Computed values

r2SCAN run on Mg1 N3 Pa1 Sr1 (space group P21/m) finished: mean net atomic charge of Sr from Bader analysis = 1.48 e, mean net atomic charge of Mg from Bader analysis = 1.67 e, mean net atomic charge of Pa from Bader analysis = 2.49 e, mean net atomic charge of N from Bader analysis = -1.88 e